m-zirconium(IV) oxide, Rh-for-Zr substitution, charge -2, spin 1/2, about C1 symmetry, nucleus: O with 3 Zr at 2.04 to 2.20 Å, 4.63 Å from the atom with the most spin | r²SCAN on HSE06 geometries (remark: this charge is never the stable one; in a test radical the isotropic part was over 25% off the all-electron value) | ¹⁷O hyperfine coupling (A_xx + A_yy + A_zz)/3 -1.89 MHz | axial component of the ¹⁷O hyperfine tensor, (A∥ − A_iso)/2 -0.78 MHz
monoclinic HfO2 (P21/c), Nb on Hf's site next to a vacancy of O, charge +2, spin 1/2, on the O site with 3 Hf at a mean 2.08 Å, about C1 symmetry, nucleus: O with 1 Nb at 2.07 Å and 3 Hf at 2.17 to 2.36 Å, 2.07 Å from the atom with the most spin | DD-PBE0 on HSE06 geometries | ¹⁷O hyperfine coupling (A_xx + A_yy + A_zz)/3 -3.97 MHz | axial component of the ¹⁷O hyperfine tensor, (A∥ − A_iso)/2 -6.49 MHz | electric quadrupole interaction constant eQV_zz/h of O-17 -1.55 MHz | local spin population from Voronoi analysis 0.069 electrons
ZrSiO4 (I41/amd), interstitial H next to interstitial H, charge +1, spin 1/2, about C1 symmetry, nucleus: O with 1 Si at 1.61 Å and 2 Zr at 2.17 to 2.20 Å, 2.17 Å from the atom with the most spin | HSE06 (remark: this charge is never the stable one) | ¹⁷O hyperfine coupling (A_xx + A_yy + A_zz)/3 5.12 MHz | axial component of the ¹⁷O hyperfine tensor, (A∥ − A_iso)/2 -2.66 MHz | local spin population from Voronoi analysis 0.049 electrons | s-orbital spin population in the atom's PAW sphere -0.001 electrons | p-projected spin magnetization within the atom's PAW sphere 0.005 electrons
α-aluminum(III) oxide, H interstitial next to a Ca-for-Al substitution, charge +1, spin 1/2, about C1 symmetry, nucleus: O with 3 Al at 1.85 to 1.94 Å, 1 Ca at 2.08 Å and 1 O at 2.10 Å, 2.1 Å from the atom with the most spin | HSE06 | ¹⁷O hyperfine coupling (A_xx + A_yy + A_zz)/3 -80.8 MHz | axial component of the ¹⁷O hyperfine tensor, (A∥ − A_iso)/2 -63.6 MHz | electric quadrupole interaction constant eQV_zz/h of O-17 -5.58 MHz | asymmetry of the EFG tensor 0.26 | local spin population from Voronoi analysis 0.375 electrons | s-orbital spin population in the atom's PAW sphere 0.012 electrons